DFT results

With optPBE-vdW, we obtain for WRuNi2 (I4/mmm, #139) (remark: doubtful: it includes the strain energy of another functional's geometry) a formation energy per atom of -0.01 eV per atom. With PBEsol, we obtain for an Al substitutional on Cd (Al_{Cd}) (site 2 of 4) in Mg2Cd4S5Se (Cm, #8) (site fraction 1/12) an energy of substitution of 0.25 eV.